Simulation summary

1. a free-standing (101) film of 8 cation layers cut from polar orthorhombic (Pca21) ZrO2, polar axis c, with 1 × (3 O replaced by 2 N) on each face per 37 Å² cell, faces named by its polarization as cut: HSE06 on r²SCAN+rVV10 geometries (remark: not checked against measurements; the film left that phase as it relaxed, and what it became depends on the search; the bare film is only metastable) reaction energy per 3 O replaced by 2 N in the bare film, consuming NH3 and releasing H2O (negative if favorable) 3.473 eV
2. freestanding HfO2 membrane with (112) faces and 8 cation layers, derived from the tetragonal P42/nmc polymorph, indexed on a 3.6 × 3.6 × 5.2 Å cell, with 1 NH3 taken up on each face per 36 Å² cell: PBEsol on r²SCAN+rVV10 geometries (remark: not checked against measurements; the bare film is only metastable; it may have no barrier to the lower form; only metastable) average adsorption energy E_ads per NH3 molecule, referenced to the clean slab (negative if favourable) -1.756 eV